Q: What does r2SCAN and r2SCAN+rVV10 give for orthorhombic Au2BaGeSe4 (I222)?
A: The electronic permittivity is 7.39, the ionic permittivity is 5.60, the refractive index is 2.72, the birefringence is 0.357, the reflectance below the gap is 0.213 and the electronic polarisability is 35.7 Å³ per formula unit.

Task: estimate the HSE06 hybrid DFT result for rhombohedral potassium metathioborate (KBS2) (R-3c).
Answer: electronic permittivity 3.27, refractive index 1.81, birefringence 0.330, reflectance below the gap 0.083 and electronic polarisability 10.2 Å³ per formula unit

Task: estimate the r2SCAN and r2SCAN+rVV10 result for beta-aluminum telluride.
Answer: electronic permittivity 6.30, ionic permittivity 1.69, refractive index 2.51, birefringence 0.284, reflectance below the gap 0.185 and electronic polarisability 25.3 Å³ per formula unit

Q: What does r2SCAN meta-GGA give for HgBeSe2 (P-4m2)?
A: The electronic permittivity is 8.15, the ionic permittivity is 9.09, the refractive index is 2.86, the birefringence is 0.072, the reflectance below the gap is 0.232 and the electronic polarisability is 15.3 Å³ per formula unit.

Q: What does HSE06 hybrid DFT give for triclinic K3Ge(OH)S3·H2O (P-1)?
A: The electronic permittivity is 3.01, the refractive index is 1.73, the birefringence is 0.112, the reflectance below the gap is 0.072 and the electronic polarisability is 22.2 Å³ per formula unit.

Q: What does r2SCAN meta-GGA give for mullite-type Al4Bi2O9?
A: The electronic permittivity is 3.95, the ionic permittivity is 8.75, the refractive index is 1.99, the birefringence is 0.082, the reflectance below the gap is 0.109 and the electronic polarisability is 21.2 Å³ per formula unit.

Task: estimate the HSE06 hybrid DFT result for tetragonal O5Se2Y2Zr2 (I4/mmm).
Answer: electronic permittivity 5.13, refractive index 2.26, birefringence 0.080, reflectance below the gap 0.150 and electronic polarisability 26.5 Å³ per formula unit

Task: estimate the HSE06 hybrid DFT result for delafossite CoCuO2 (R-3m).
Answer: electronic permittivity 7.01, refractive index 2.65, birefringence 0.358, reflectance below the gap 0.204 and electronic polarisability 6.25 Å³ per formula unit